Computed values

According to rev-vdW-DF2, the reaction Ir(acac)3* → Ir(acac)2* + acac* on Ir(111) precovered with 3.7 CO per nm² (1.61 nm² cell, acac: acetylacetonate) (remark: this method missed its lab check on clean surfaces' barriers; DFT didn't follow the whole path) has a forward activation barrier from the adsorbed reactant of 1.27 eV.
At the RPBE//rev-vdW-DF2 level, the reaction Mo(PhMe)2* → Mo(PhMe)* + PhMe* on Mo(110) precovered with 9.1 O per nm² (periodic surface cell of 1.75 square nanometres) (remark: includes a transfer of charge that depends on the cell, and is probably overstated; the barrier may be too high, as the path starts above the reactants' lowest state; the path may rise further; only an estimate, as no saddle converged) shows a forward activation barrier from the adsorbed reactant of 3.07 eV.
According to rev-vdW-DF2, Rh(CH2CHCH2)(CO)2* → Rh(CH2CHCH2)(CO)* + CO* on CH2CHCH2-precovered Rh(211) (1.9 CH2CHCH2/nm²) (periodic surface cell of 1.07 square nanometres) (remark: this method missed its lab check on clean surfaces' barriers; the layer rearranges into a higher form than its reference, and a lower one may exist) has a forward activation barrier from the adsorbed reactant of 0.24 eV, an E_TS relative to the gas-phase reactant of -3.31 eV and a transition-state energy relative to that on the clean surface, both referenced to the gas phase of 0.88 eV.
According to r2SCAN+rVV10//rev-vdW-DF2, *CH2N → *HCN + *H on NiAl(100) (Al-terminated) (remark: the same calculation in rev-vdW-DF2 missed its lab check; the barrier may be too low, as DFT didn't follow the whole path) has a forward activation barrier from the adsorbed reactant of 0.67 eV.
According to RPBE//rev-vdW-DF2, the surface step Ru(acac)3* → Ru(CH3C(O)CHC(CH2)O)(acac)2* + H* on a slab of Ru(10-15) carrying 4.1 preadsorbed CH3 per nm² (1.69 nm² cell, acac: acetylacetonate) (remark: the reactant is unbound in this method, so this means little) has a forward activation barrier from the adsorbed reactant of 1.13 eV.
At the RPBE//rev-vdW-DF2 level, the reaction Cu(P(CH3)3)(acac)* → Cu(P(CH3)3)* + acac* on Al-terminated θ-CuAl2(001) precovered with 8.2 O per nm² (1.83 nm² cell, acac: acetylacetonate) (remark: the surface itself rearranges; the layer rearranges into a lower form than its reference; it may split as it lands; the layer has a lower arrangement that the search missed; the saddle has no imaginary mode on a rigid slab; counts from the reactant's rearranged layer; the search may have missed a lower arrangement of the layer; the saddle is mainly another motion than the bond's breaking) shows a forward activation barrier from the adsorbed reactant of 0.09 eV.
According to optB88-vdW//rev-vdW-DF2, H transfer from the CH3CH(CH2)CH3 ligand of adsorbed Ru(CH3CH(CH2)CH3)Cl3 to the Al/Ru-terminated RuAl(110) surface, giving Ru(CH3C(CH2)CH3)Cl3* + H* (remark: the same calculation in rev-vdW-DF2 missed its lab check; close to its periodic image, so may depend on the cell's size) has a forward activation barrier from the adsorbed reactant of 0.69 eV.
At the r2SCAN+rVV10//rev-vdW-DF2 level, Cl loss from SiHCl3* to give SiHCl2* and Cl* on the Si-terminated (110) facet of Mo3Si already carrying 14.8 F adatoms per nm² (periodic surface cell of 1.35 square nanometres) (remark: the same calculation in rev-vdW-DF2 missed its lab check on clean surfaces' barriers; the surface itself rearranges; the layer rearranges into a lower form than its reference; the layer has a lower arrangement that the search missed; the barrier may be too high, as the path starts above the reactants' lowest state; counts from the reactant's rearranged layer; the top may be too high, as its layer is in a higher form than the reactant's; may include a further rebuilding of the surface; a lower path may have been missed) shows a forward activation barrier from the adsorbed reactant of 3.35 eV.
According to r2SCAN+rVV10//rev-vdW-DF2, the surface reaction Si2Cl6* → SiCl2SiCl3* + Cl* on silicon-terminated CoSi2(111) precovered with 1.3 iPr-amd/nm² (1.49 nm² cell, iPr-amd: N,N'-diisopropylacetamidinate) (remark: the same calculation in rev-vdW-DF2 missed its lab check on clean surfaces' barriers) has a forward activation barrier from the adsorbed reactant of 0.62 eV and an E_TS relative to the gas-phase reactant of 0.07 eV.
According to optB88-vdW//rev-vdW-DF2, the reaction HfCp(NH)* → Hf(Cp)* + NH* on Hf/N-terminated HfN(100) (remark: the same calculation in rev-vdW-DF2 missed its lab check) has a forward activation barrier from the adsorbed reactant of 2.36 eV.
According to RPBE//rev-vdW-DF2, TiCl4* → TiCl3* + Cl* on Si/Ti-terminated Ti5Si3(0001) (remark: the program warned about an electronic state; it probably has a faster way to split) has a forward activation barrier from the adsorbed reactant of 0.12 eV and an E_TS relative to the gas-phase reactant of -1.26 eV.
According to r2SCAN+rVV10//rev-vdW-DF2, N loss from adsorbed HCN to give CH* and N* on Al/Co-terminated CoAl(110) with 14.3 atoms/nm² of predeposited Al (periodic surface cell of 0.91 square nanometres) (remark: the same calculation in rev-vdW-DF2 missed its lab check on clean surfaces' barriers; the slab's lower magnetic state isn't used) has a forward activation barrier from the adsorbed reactant of 0.82 eV, an E_TS relative to the gas-phase reactant of -0.84 eV and a transition-state energy relative to that on the clean surface, both referenced to the gas phase of 0.07 eV.